Calculated properties

compound & space group & case & theory & remark & result & expt. \\
\hline
Zr4SnC2Se & P-6m2 & - & vdW-DF & - & density of electronic states g(E) within roughly 0.2 eV on either side of the Fermi level 0.375 states/eV per atom & - \\
Sc2Te3 & C2/c & - & DFT-r2SCAN & without LO-TO splitting & maximum zone-center phonon frequency (no LO-TO splitting) 259 1/cm & - \\
Ga2AgLiS4 & I-42m & - & DFT-PBEsol & - & reciprocal of the direction-averaged inverse hole effective mass 0.862 m₀; polycrystalline shear modulus in the Voigt-Reuss-Hill approximation 22.91 GPa; E_Hill 60.91 GPa; second-order elastic constant C11 78.46 GPa; second-order elastic constant C12 56.77 GPa; second-order elastic constant C13 45.72 GPa & - \\
AlLiS2 & P-3m1 & - & r2SCAN+D3(BJ) & - & reciprocal of the direction-averaged inverse hole effective mass 0.706 m₀ & - \\
ordered Cs0.5Rb2.5CO3F & Pm & - & HISS+SOC & doubtful & reciprocal of the direction-averaged inverse hole effective mass 5.486 m₀ & - \\
HfAu2Rb2S4 & C222 & - & DFT-PBEsol & - & reciprocal of the direction-averaged inverse hole effective mass 0.726 m₀; polycrystalline shear modulus in the Voigt-Reuss-Hill approximation 15.62 GPa; E_Hill 40.22 GPa; Poisson's ratio (Voigt–Reuss–Hill average) 0.288; polycrystalline longitudinal sound velocity 2.899 km s⁻¹ & - \\
CuBa4 & Pm-3m & lattice parameters set to Ba4Pt values & DFT-HSE06 & - & density of electronic states g(E) within roughly 0.2 eV on either side of the Fermi level 0.782 states/eV per atom & - \\
vacancy-ordered double perovskite TiRb2Br6 & - & - & r2SCAN+D3(BJ) & - & formation enthalpy -1.90 eV atom⁻¹ & formation enthalpy -1517 kJ/mol \\